{"formula": "DySbO₃", "sg": "Pnma", "xc": "r2SCAN", "K_0 [GPa]": 115}
{"formula": "Sr₂TaO₄", "sg": "I4/mmm", "xc": "r2SCAN+rVV10", "largest local moment [μB]": 0.18, "magnetisation μ_0M [T]": 0.00, "abs(P(E_F)) [%]": 0.00, "E(lowest non-FM order) − E(FM) [meV per magnetic atom]": -11}